First-principles data

Within rev-vdW-DF2, Pb6TeSe3Br4 in P1 (remark: doubtful: it includes the strain energy of another functional's geometry) is found to have a ΔHf of -0.76 eV/atom. sodium hexachloropalladate in R-3, No. 148 was studied in rVV10, where its ΔHf equals -1.24 eV/atom. CoCrP2 in P21/m, No. 11 was studied in r²SCAN+rVV10, where its ΔHf equals -0.50 eV/atom. TiAu3Zn3 in R-3, No. 148 was studied in LDA (remark: doubtful: it includes the strain energy of another functional's geometry), where its ΔHf equals -0.15 eV/atom. CaPt2In in P63/mmc, No. 194 was studied in r²SCAN, where its ΔHf equals -0.82 eV/atom. In the lab, Li2O2 (P63/mmc) shows a formation enthalpy of -151.9 kcal/mol (298 K). lithium peroxide in Pnma, No. 62 was studied in HSE, where its ΔHf equals -1.41 eV/atom. Within r²SCAN, SnGe2Se2Te in Cmc21, No. 36 is found to have a ΔHf of -0.17 eV/atom. Within r²SCAN, ZrNb3Fe4P4 in Pm, No. 6 is found to have a ΔHf of -0.83 eV/atom.